First-principles data

Compound & Symmetry & Functional & Hole effective mass m_h* harmonically averaged over directions [m_e] & Highest zone-center phonon frequency of the computed cell [cm-1] \\
\hline
FeGa2 & Fddd & DFT-r2SCAN & 0.238 & 312.8 \\